r2SCAN run on RbPbNb3MoO12 in R3m finished: magnetization M = 0.0 μB/atom